DFT results

Crystal  Space group  System  Method  Remark  Result
an N vacancy near the interface of Al2O3 on GaN(0001)  -  1.5 Å into the GaN from interface 1, the Ga face, (0001), of GaN against Al2O3, at a site bonded to 4 Ga, Fermi level at the VBM of GaN, against N2 molecules  DFT-HSE06  one site in one model; the defect moves or rebonds away from this site; includes a wider rearrangement of the stack; not converged with the cell's size; not checked against measurements  E$_{form}$(q = +3) -2.87 eV
Ag$_{2}$K  P6$_{3}$/mmc, #194  relaxed using the r2SCAN functional  r²SCAN + Boltzmann transport with a constant mean free path  this method missed its lab check  low-field ordinary Hall constant at 295 K for a field applied along the a direction (positive if hole-like) -0.938 ×10⁻¹⁰ m³/C; low-field ordinary Hall coeff. (295 K, B ∥ c, n-type negative) -4.47 ×10⁻¹⁰ m³/C; orientation-averaged normal Hall coefficient at 295 K (low field, negative for n-type conduction) -2.12 ×10⁻¹⁰ m³/C
amorphous-phase AlF$_{3}$  -  reaction Al* + 3 F* + HI(g) → Al vacancy + AlF2I(g) + HF(g) at a top Al atom (originally bonded to 5 F), A = 1.39 nm² per surface cell  rev-vdW-DF2//r²SCAN+rVV10  r2SCAN+rVV10 missed its lab check on which materials etch; one site of one small amorphous model  overall ΔE per removed atom 4.03 eV
a-HfO$_{2}$ with an OH site density of 6.7 sites/nm²  -  reaction O-H* + Hf(NMe2)4 → O-Hf(NMe2)3* + HNMe2 (Hf(NMe2)4 = tetrakis(dimethylamido)hafnium) at a full inhibitor layer of benzenethiol (bound by PhSH + OH* → C6H5S* + H2O; 4.2 per nm²), less one molecule per cell,, slab cell with a surface area of 1.19 nm²  rev-vdW-DF2//r²SCAN+rVV10  not checked against measurements; a surface atom is drawn up, over an unknown barrier; from a constrained structure, not a true saddle; one patch of a glass that a learned potential made  E$_{TS}$ − E(separated reactants) 0.81 eV; activation barrier from the adsorbed state 1.54 eV; E$_{TS}$(inhibited) − E$_{TS}$(uninhibited), each at its best site 2.48 eV
gas-phase reaction Ru(cymene)(chd) → Ru(cyclo[C(CH3)CHCHC(CHCH3)CHCH])(chd) + CH3  -  chd: 1,3-cyclohexadiene, cymene: p-cymene  optB88-vdW//PBE0-D3(BJ)  not checked against measurements  enthalpy of reaction at 298 K 301.6 kJ/mol
HfZrO4  P-1  W on Hf's site, an ordered alloy  DD-RSH-CAM  -  ZPL (h⁺ capture at q = +1) 3.43 eV; lattice relaxation energy for hole capture by the +1 charge state 0.97 eV; mean phonon energy of the q → q + 1 hole-capture transition with q = +1 81 meV; lower bound on the Huang–Rhys factor S for hole capture in charge state +1 12.0; classical hole capture barrier from the configuration coordinate diagram (initial charge +1) 1.55 eV; peak emission energy E$_{em}$ for hole capture at charge +1 (if radiative) 2.45 eV
gas-phase dissociative ionization e⁻ + HfCl4(PMe3) → HfCl3(PMe3) + Cl⁺ + 2 e⁻  -  -  r²SCAN-D4//ωB97X-D3(BJ)  not checked against measurements  thermodynamic energy threshold E$_{thr}$ at 0 K 18.08 eV
GaPt$_{5}$P  P4/mmm, #123  relaxed using the r2SCAN functional  HSE06 + Boltzmann transport with a constant relaxation time  the same calculation in r2SCAN missed its lab check on Hall coefficients for a constant mean free path; the lattice has imaginary phonons at 295 K in one or more functionals; a component's sign depends on the scattering that is assumed  low-field ordinary Hall constant at 295 K for a field applied along the a direction (positive if hole-like) 7.90 ×10⁻¹⁰ m³/C; low-field ordinary Hall coeff. (295 K, B ∥ c, n-type negative) 8.95 ×10⁻¹⁰ m³/C; orientation-averaged normal Hall coefficient at 295 K (low field, negative for n-type conduction) 8.25 ×10⁻¹⁰ m³/C
trifluoroacetylacetone (enol) adsorbed on bare Ir(111)  -  associative (non-dissociative) adsorption at 0.98 nm⁻²  r²SCAN+rVV10  -  E$_{def}$,surf 0.19 eV; adsorbate contribution to the deformation energy 2.68 eV; interaction energy of the deformed adsorbate and surface -4.80 eV; non-local van der Waals contribution to the adsorption energy -0.80 eV
amorphous In-Ga oxide (In:Ga = 1:5)  -  Ga atom (with a share of the trapped electrons; neighbours O at 1.90, 1.90 and 1.92 Å; nearest metal Ga at 2.56 Å; 1.35 Å from the defect) at an O vacancy (charge 0; the missing O was bonded to 4 Ga; nearest metals Ga at 1.3 Å, Ga at 1.6 Å, Ga at 2.3 Å, Ga at 2.3 Å and Ga at 3.4 Å)  LAK on r²SCAN geometries  such values missed their lab check; a learned potential made the glass; the sign means little, as η is near 1  quadrupole interaction constant C_Q of the ⁷¹Ga nucleus -21.4 MHz; quadrupole asymmetry parameter η 0.95
monoclinic zirconium dioxide  P2$_{1}$/c, #14  carbon substitutional on oxygen, charge +1, spin 1/2, on the O site with 3 Zr at a mean 2.09 Å, about C1 symmetry, nucleus: Zr with 6 O at 2.05 to 2.30 Å and 1 C at 2.50 Å, 2.5 Å from the atom with the most spin  PBEsol on HSE06 geometries  this charge is never the stable one; the isotropic part lacks core polarization  ⁹¹Zr anisotropic hyperfine coupling constant b (A∥ = a + 2b) -9.49 MHz
CH$_{2}$CCHCHCHCHCHCH adsorbed on the Al-terminated θ-CuAl$_{2}$(001) surface  -  -  optB88-vdW//rev-vdW-DF2  the same calculation in rev-vdW-DF2 missed its lab check  E$_{f}$ (vs. CH$_{4}$(g), H$_{2}$(g)) 7.57 eV
Si(111) terminated with 1 ML Cl (one per top Si atom) and carrying an extra 3.5 Cl/nm²  -  reaction Cl(g) → Cl(surface), A = 1.15 nm² per surface cell  rev-vdW-DF2//r²SCAN+rVV10  r2SCAN+rVV10 missed its lab check on metals; a rebuilt layer, which a real surface needn't reach  average reaction energy from zero to this coverage -2.20 eV
polar orthorhombic (Pca21) ZrO$_{2}$ with Ba on 6.25% of the cation sites and W on 6.25% of the cation sites  -  zero stress, single Zr$_{28}$Ba$_{2}$W$_{2}$O$_{64}$ SQS, single domain, axis 1 ∥ long axis, axis 3 ∥ P (fluorite reference)  DFT-r2SCAN  not checked against measurements; the polar phase is strongly distorted  piezoelectric tensor component e$_{31}$ -5.11 C/m²; piezoelectric tensor component e$_{32}$ -2.90 C/m²; piezoelectric tensor component e$_{15}$ -0.50 C/m²; piezoelectric tensor component e$_{24}$ 1.82 C/m²
free pair of neutral carbon and tungsten atoms  -  lowest electronic state found, relative to the separated-atom limit  scalar-relativistic CCSD(T)  not checked against measurements  interaction energy at a separation of 0.2 Å 7054.9 eV; interaction energy at a separation of 0.25 Å 4295.9 eV; interaction energy at a separation of 0.3 Å 2800.7 eV; interaction energy at a separation of 0.35 Å 1890.2 eV; interaction energy at a separation of 0.4 Å 1306.8 eV; interaction energy at a separation of 0.45 Å 926.9 eV
hydroxylated (101) face of α-cristobalite SiO$_{2}$ with 4.9 OH nm⁻² present as single silanols  -  band of the bend of NH bonded to Hf and N (mixed with the twist of NH2 bonded to Hf and N; the higher in wavenumber of 2 such; one mode per cell) at the reacting site after the step O-HfCl3* + N2H4 → O-HfCl2(NHNH2)* + HCl (earlier: HfCl4 binds at O-H and loses Cl as HCl), A$_{cell}$ = 1.6 nm²  DFT-PBEsol  such values missed their lab check in r2SCAN+rVV10; the product may have lower forms  wave number (harmonic) 1304 cm⁻¹
sinoite (disilicon dinitride oxide)  -  tungsten substitutional on silicon  DFT-HSE06  -  upper limit of the stable charge-state range 2 e; lowest stable charge state q -3 e
aqueous Si–Si hydrolysis of the silicon model cluster SiHF$_{2}$–SiH$_{3}$  -  extra explicit H2O: 3, medium: pure water, mechanism: associative  DLPNO-CCSD(T)/CBS//B3LYP-D4 plus ωB97M-V/SMD solvation  this method missed its lab check  Δ‡G at 25 °C (greatest increase from the reactants or any preceding local minimum) 100.3 kJ/mol; log10(k$_{Eyring}$/s⁻¹) per bond at 25 °C in pure water -4.8
gaseous InMe2(Me-amd)  -  name: (N,N'-dimethylacetamidinato)dimethylindium  ωB97M-V//ωB97X-D3(BJ)  -  contribution of nitrogen 2p atomic orbitals to the molecular orbital that loses an electron on vertical ionization 87 %; contribution of hydrogen 1s atomic orbitals to the molecular orbital that loses an electron on vertical ionization 10 %; r.m.s. radius of the orbital that loses an electron on vertical ionisation 1.8 Å
second transition state in the aqueous cleavage of the Si-Si bond of Si(SiH3)(OH)2-SiH3 (a cluster model of silicon) by HF2⁻ with NH4⁺  -  3 further explicit waters, etchant at 1 mol/L, its parts already together, associative path; at this point: Si-Si breaks and H transfer  B3LYP-D4/C-PCM  -  distance between the central Si and the leaving Si 3.536 Å; imaginary frequency magnitude 34 cm⁻¹
NiSi  Pnma  free-standing 0.56 nm thick (001) film, 8 atomic layers, both faces Si-terminated and cut 0.59 Å above the next Ni layer  PBEsol on rescaled r²SCAN geometries  a slightly lower magnetic state may exist  electronic density of states at the Fermi energy, N(E$_{F}$) 0.603 states/(eV atom)
rutile TiO$_{2}$  -  (100) film strained 50% of the way to the lattice of IrO2, space group Pnn2, the ideal rutile cell's axes  DFT-PBEsol  the same calculation in r2SCAN+rVV10 missed its lab check; functionals give different space groups; the cell is polar, so this may be a frozen ferroelectric's response; r2SCAN+rVV10 missed a lab check of how strain shifts anatase's soft mode; undoped rutile TiO2 comes out much too soft  frequency of the a-polarised soft phonon 154 cm⁻¹; soft-mode frequency ω$_{s}$ in the b direction 157 cm⁻¹; soft-mode frequency (E ∥ c) 198 cm⁻¹; Δε$_{soft}$/ε$_{ion}$ along a 0.95; soft-mode dielectric strength normalised to the sum over all polar phonons (E ∥ b) 0.95; proportion of the ionic dielectric response along c arising from the soft phonon 0.98
Mg_i in amorphous WN  -  optimized from starting points in the largest free-volume pockets, avg. over sites  DFT-r2SCAN  this method missed its lab check; a learned potential made the glass; the glass settled further at some sites; other atoms move most in some hops; single hops understate the barrier to diffusion  E$_{m}$ of the easiest single hop 1.76 eV; dissolution energy at the saddle point of the lowest-barrier hop, relative to bulk Mg 0.47 eV
LuAl$_{3}$  Pm$\bar{3}$m, #221  Al–Lu vacancy pair  DFT-PBEsol  the same calculation in r2SCAN missed its lab check on diffusion in compounds  E$_{f}$,eff (300 °C, stoichiometric composition) 2.71 eV
the reaction AlH(CH3)F* → Al(CH3)F* + H* on Al-terminated RuAl(100)  -  -  RPBE//rev-vdW-DF2  -  E$_{TS}$ − E$_{IS}$, with the adsorbed reactant as initial state 0.97 eV; transition-state energy relative to the gas-phase reactant -0.80 eV
a-InGaZnO (In:Ga:Zn = 2:1:1)  -  In atom (bonded to 4 O at 2.05 to 2.15 Å), non-defective cell, melt-quench realization 5  LAK on r²SCAN geometries  such values missed their lab check, which had only other elements; a learned potential made the glass  ¹¹⁵In nuclear quadrupole coupling constant (C_Q) 365 MHz
alpha-titanium  P6$_{3}$/mmc, #194  substitutional nickel dopant  DFT-r2SCAN  the same calculation in PBEsol missed its lab check  Ω$_{rel}$ -8.7 Å^3; slope of the defect formation energy versus biaxial strain in the (001) plane (tensile positive) 65 meV/%; strain derivative of the defect formation energy under uniaxial tension along [100] 20 meV/%
one Al atom on free-standing intact monolayer h-BN under 6% biaxial tension  -  -  r²SCAN+rVV10  not checked against measurements  penetration barrier through the sheet from the landing site 2.54 eV
InGaZnO$_{4}$ (amorphous)  -  H on metal at an O vacancy holding one H (charge -1; with two electrons trapped on metals)  DFT-r2SCAN  such values missed their lab check, which had only other elements; a learned potential made the glass; some sites may ionize in a larger cell; some sites aren't minima in HSE06; some sites include a lasting rearrangement of the glass; most sites are probably less stable than at charge +1  size of the quadrupole coupling C_Q of ²H (mean over the 7 sites where it's bonded to 2 In) 0.062 MHz; size of the quadrupole coupling C_Q of ²H (mean over the 6 sites where it's bonded to 1 In and 1 Ga) 0.073 MHz; size of the quadrupole coupling C_Q of ²H (mean over the 9 sites where it's bonded to 1 In and 1 Zn) 0.058 MHz; size of the quadrupole coupling C_Q of ²H (mean over the 4 sites where it's bonded to 2 Zn) 0.060 MHz
interstitial H in a stack of orthorhombic Hf0.5Zr0.5O2 between TiN(111) electrodes  -  in the electrode, 2.6 Å from interface 1, 6.3×10¹³ cm⁻²  DFT-PBEsol  one site in one model; the oxide holds a little charge at the Fermi level; only its sign was checked against measurements  electron Schottky barrier shift (positive if the effective work function rises) -0.01 eV
the bcc Mo(110) / about 7 Å of melt-quenched Mo2O5 / bcc Mo(110) junction  -  the lowest in energy of 3 small samples, listed from the bottom up, close-packed rows parallel  r²SCAN + Landauer transport  this method missed its lab check on sharp joins of pure metals; a learned potential made the glass; the film has reacted with the leads  spin-up resistance-area product 15.2 fΩ m²; specific resistance, ↓ spin channel only 17.0 fΩ m²
Mo(CH$_{3}$C(O)CHC(CH$_{2}$)O)* → Mo* + CH$_{3}$C(O)CHC(CH$_{2}$)O* on Mo(111)  -  -  r²SCAN+rVV10//rev-vdW-DF2  this method puts whole depositions too far uphill  reaction energy with each species adsorbed separately 0.16 eV